Simulation summary

Crystal  Space group  System  Theory  Remark  Energy relative to the P-3m1 order with 20% unlike pairs [meV/atom]
W2SSe3  P-6m2  -  DFT-LDA  doubtful: it includes the strain energy of another functional's geometry  1.876
ordered WS₁.₅Se₀.₅  P6̄m2, hexagonal  P-6m2 order with 15% unlike pairs  r2SCAN meta-GGA  doubtful: it includes the strain energy of another functional's geometry  1.121
ordered WSe₁.₅Te₀.₅  P3̄m1, trigonal  P-3m1 order with 5% unlike pairs  PBE+D3(BJ)  -  0.090
ordered MoSe₀.₅Te₁.₅  P6̄m2, hexagonal  P3m1 order with 15% unlike pairs  PET-MAD-S 1.6 (machine-learned potential)  doubtful: it includes the strain energy of another functional's geometry  4.374